Calculated properties

Compound & Symmetry & System & Method & Remark & Result \\
\hline
amorphous mixed oxide of indium, gallium and zinc in the atomic proportions 5:1:6 & - & O atom (bonded to 1 In, 1 Ga and 2 Zn at 2.01 to 2.13 Å), defect-free, melt-quenched sample 5 & HSE06 on r2SCAN geometries & such values missed their lab check; a learned potential made the glass & ¹⁷O quadrupolar coupling constant C_Q -1.88 MHz \\
moly disilicide & I4/mmm, #139 & Mg in solid solution, Δμ$_{i}$ ≤ 0 and vacancy E$_{f}$ ≥ 0 as the only bounds on the rich limits, no limits from other compounds & optB86b-vdW on r2SCAN geometries & the same calculation in r2SCAN missed its lab check; may not be converged with the cell's size; this route is in doubt & Mo-rich equilibrium activation enthalpy of diffusion via V_Si, with its most stable site as the zero of energy 2.43 eV; equilibrium activation energy Q for diffusion via Si vacancies in the Si-rich limit, measured from its lowest-energy site 3.12 eV \\
pristine surface of amorphous Al$_{2}$O$_{3}$ & - & C atom (in CF; bonded to F, and to O and Al of the surface) of reacted CF2 (split into CF (on Al and O) and F (on Al)), adsorption density 0.90 nm⁻² & PBEsol ΔSCF on r2SCAN+rVV10 geometries & not checked against measurements; one small patch, and a learned potential made the glass; other products may be lower; less sure, as electrons probably drifted into a level that the hole pulls down & shift in C 1s core ionisation energy relative to carbon attached to 2 F in CF$_{2}$ gas -3.14 eV \\
clean NiAl(110) & - & ordered monolayer of C6H6O (R-OH → RO* + ½ H2, R = phenyl), surface density 3.46 molecules per nm², 2 in each cell & rev-vdW-DF2 & this kind of calculation missed its lab check; such tilts were far too large & mean tilt angle θ of the tails relative to the surface normal 19 deg \\
a bilayer of SnSSe (Se-Sn-S from the bottom) on ZrSe2 in AbC CbA stacking & - & sites lettered from the bottom, anions in capitals, strained to a common lattice & optB86b-vdW & not checked against measurements & potential step (top vacuum minus bottom vacuum) -241.5 mV \\
wurtzite gallium mononitride & - & Mo interstitial (Mo$_{i}$), charge +3, spin 3/2, about Cs symmetry, nucleus: N with 4 Ga at 2.02 to 2.07 Å and 1 Mo at 2.19 Å, 2.19 Å from the atom with the most spin, mean of 2 alike & HSE06 & - & p-orbital spin population in the atom's PAW sphere 0.054 electrons \\
bare Ni(111) & - & ordered monolayer of the thiol C18H38S (R-SH → RS* + ½ H2, R = octadecyl), 3.85 molecules per nm², 1 per cell & optB88-vdW on rev-vdW-DF2 geometries & this kind of calculation missed its lab check; such changes were mostly too negative; noisy by about 0.05 eV & ΔΦ -1.79 eV \\
a bilayer of boron phosphide on MoSSe (Se-Mo-S from the bottom) in AbA Ca stacking & - & sites lettered from the bottom, anions in capitals, strained to a common lattice & HSE06-D3(BJ) on r2SCAN+rVV10 geometries & not checked against measurements & potential step (top vacuum minus bottom vacuum) -633.7 mV \\
pristine GaAs(110) & - & C atom (in C2H5; bonded to 2 H and C, and to Ga of the surface) of reacted GaEt3 (split into C4H10Ga (on As) and C2H5 (on Ga)), adsorption density 0.74 nm⁻² & HSE06 ΔSCF on r2SCAN+rVV10 geometries & not checked against measurements; other products may be lower & C 1s binding energy shift referenced to C bonded to 2 H, C and Ga in gaseous triethylgallium -1.43 eV \\
clean MgO(100) & - & etch step NF3(g) → F (on 1 Mg) + NF2 (on 3 Mg and 1 O), with the surface's O-Mg and Mg-O parted (NF3 breaking its N-F bond), 1.41 nm² supercell & r2SCAN+rVV10 & - & scissile F–N bond length in the transition structure 1.87 Å; lower limit of the transition-state imaginary vibrational frequency 226 cm^-1 \\
OH-terminated m-HfO$_{2}$($\bar{1}$11) (terminal OH: 2.3 nm⁻², bridging OH: 2.3 nm⁻²) & - & C atom (in C4H12N2Sb; bonded to 3 H and N; 1.2 Å above the adsorbate-free surface's top heavy atom) of the adsorbed product of the step O-H* + Sb(NMe2)3 → O-Sb(NMe2)2* + HNMe2, adsorption density 0.76 nm⁻² & PBEsol ΔSCF on r2SCAN+rVV10 geometries & not checked against measurements; the product may have lower forms; less sure, as electrons probably drifted into a level that the hole pulls down & core-level C 1s binding-energy shift (relative to C bonded to 3 H and N in gaseous Sb(NMe2)3) -0.59 eV \\
amorphous In-Ga-Zn oxide (In:Ga:Zn = 1:1:4) & - & O atom (bonded to 1 Ga and 3 Zn; 3.28 Å from the defect) at an O vacancy (charge 0; the missing O was bonded to 3 Zn; nearest metals Zn at 1.6 Å, Zn at 1.7 Å, Zn at 2.1 Å, Zn at 3.0 Å and Zn at 3.0 Å) & r2SCAN & not checked against measurements; a learned potential made the glass; with the core hole its sign may differ & initial-state contribution to the O 1s binding energy shift from the average over O atoms in the defect-free film -0.18 eV; initial-state O 1s core-level binding energy shift relative to the same atom in the defect-free structure -0.04 eV \\